compound  space group  functional  result
monoclinic Al1 La4 N1 O8 Si1  No. 14  DFT-PBEsol  mean distance from the La site to its first shell of neighbours 2.471 Å
orthorhombic titanium antimonide (TiSb4)  No. 72  HSE06+D3(BJ)  density of states within about 0.4 eV of the Fermi level 0.401 states/eV per atom; highest zone-centre vibration of the computed cell 322.6 cm⁻¹